Li2MgO2 (Ibca) by HSE06 hybrid DFT -> calculated direct band gap 5.62 eV
K2Sr14Ge3Te9 (P1) by r2SCAN+rVV10 -> density ρ 4.60 g/cc, energy above the convex hull of competing phases 50 meV atom⁻¹, E_coh 3.74 eV per atom
MgAl2TeSeS2 (R3m) by r2SCAN+rVV10 -> bulk modulus B 35 GPa
GaZrF7 (P21) by r2SCAN meta-GGA -> bulk modulus B 70 GPa